VMnCsF6 (space group Imma) by r2SCAN+U -> compression modulus 48 GPa